Calculated properties

When the (0 0 1) facet of monoclinic Y2Pt6Si (C2/m) (d_slab = 11.7 Å) is calculated with HSE06, the calculated bandgap energy is 0.00 eV.